{"compound": "NbFeSb", "space_group": "F-43m", "method": "r²SCAN", "remark": "signs depend on the cell's orientation", "piezoelectric strain coefficient (d14) [pC/N]": -29.1}